- CrMgO₄ in I4₁/amd, (110) surface plane, film thickness 9.4 Å: LAK (remark: doubtful) ionization potential 8.01 eV